Calculated properties

DFT (PBEsol) gives an α-In2Se3-type monolayer of AlInS2Se (S-Al-Se-In-S from the bottom) (the polar form is the one with its fourfold metal below, in a form that is polar, but stacked as AbBaC, on its own relaxed lattice) (remark: not checked against measurements) an E − E_polar of -12.94 meV per 5-atom cell.
DFT-LDA predicts that a one-layer GaInSe₂Te sheet isostructural with α-In₂Se₃, atomic layers Se-Ga-Te-In-Se counted from the bottom (the polar form is the one with its fourfold metal below, in a form with one fourfold metal, as in the polar form, but sheared, on the polar form's lattice) (remark: not checked against measurements; rough, as the gap is nearly or fully closed; the gap closes away from the polar form, so it's sensitive to the k-mesh) has an E − E_polar of -1.16 meV per 5-atom cell.
r2SCAN meta-GGA gives α-In₂Se₃-type monolayer Al₂S₂Se (S-Al-Se-Al-S, bottom to top) (in a form with sixfold metals and the middle anion off-centre, on its own relaxed lattice) (remark: not checked against measurements) an E − E_polar of 38.11 meV per 5-atom cell.
r2SCAN meta-GGA gives an α-In2Se3-type monolayer of In2S2Se (S-In-Se-In-S from the bottom) (in a form with sixfold metals and the middle anion off-centre, on the polar form's lattice) (remark: not checked against measurements) an E − E_polar of -25.43 meV per 5-atom cell.
DFT (PBEsol) predicts that α-In₂Se₃-type In₂SSe₂ QL, atomic order S-In-Se-In-Se (bottom first) (the polar form is the one with its fourfold metal below, in a form that is polar, but stacked as AbBaC, on its own relaxed lattice) (remark: not checked against measurements) has an E − E_polar of 4.89 meV per 5-atom cell.
r2SCAN meta-GGA gives an α-In2Se3-type monolayer of AlGaSeTe2 (Te-Al-Se-Ga-Te from the bottom) (the polar form is the one with its fourfold metal below, in a form with sixfold metals and the middle anion centred (AbCaB), on its own relaxed lattice) (remark: not checked against measurements; the gap closes away from the polar form, so it's sensitive to the k-mesh; the polar form is unstable) an E − E_polar of 447.52 meV per 5-atom cell.
DFT-LDA gives an Al₂Se₃ monolayer in the α-In₂Se₃ structural family (in a form that is polar, but stacked as AbBaC, on the polar form's lattice) (remark: not checked against measurements) an E − E_polar of 2.31 meV per 5-atom cell.
DFT (PBEsol) gives a one-layer AlGaSe₂Te sheet isostructural with α-In₂Se₃, atomic layers Se-Al-Te-Ga-Se counted from the bottom (the polar form is the one with its fourfold metal below, in a form with sixfold metals and the middle anion off-centre, on its own relaxed lattice) (remark: not checked against measurements; rough, as the gap is nearly or fully closed; the gap closes away from the polar form, so it's sensitive to the k-mesh; the polar form is unstable) an E − E_polar of -261.84 meV per 5-atom cell.
DFT-LDA predicts that α-In₂Se₃-type monolayer In₂SeTe₂ (Te-In-Se-In-Te, bottom to top) (in a form that is polar, but stacked as AbBaC, on the polar form's lattice) (remark: not checked against measurements; the gap closes away from the polar form, so it's sensitive to the k-mesh) has an E − E_polar of 19.16 meV per 5-atom cell.
DFT-LDA predicts that an In₂Te₃ monolayer in the α-In₂Se₃ structural family (in a form with sixfold metals and the middle anion centred (AbCaB), on the polar form's lattice) (remark: not checked against measurements; the gap closes away from the polar form, so it's sensitive to the k-mesh) has an E − E_polar of 91.36 meV per 5-atom cell.
r2SCAN meta-GGA predicts that a one-layer GaInSeTe₂ sheet isostructural with α-In₂Se₃, atomic layers Te-Ga-Se-In-Te counted from the bottom (the polar form is the one with its fourfold metal below, in a form with sixfold metals and the middle anion centred (AbCaB), on the polar form's lattice) (remark: not checked against measurements; the gap closes away from the polar form, so it's sensitive to the k-mesh) has an E − E_polar of 865.38 meV per 5-atom cell.
r2SCAN meta-GGA gives a Ga₂S₃ monolayer in the α-In₂Se₃ structural family (at +4% biaxial strain, in a form with both metals fourfold, on the polar form's lattice) (remark: not checked against measurements) an E − E_polar of -13.82 meV per 5-atom cell.